Within RPBE ΔSCF on r2SCAN+rVV10 geometries, a surface Co atom (bonded to 9 Co, and to Cl and Mo of the adsorbate; 0.1 Å above the adsorbate-free surface's top heavy atom; one of 4 alike) beside intact adsorbed MoCl5 on bare Co(0001) slab (coverage 1.19 per nm²) (remark: its lab check passed, but had no case like this; at best metastable, as a reacted form is lower; about the mean of a spin-split line) is found to have a core-level Co 2p3/2 binding-energy shift (relative to the substrate's own line) of -0.18 eV.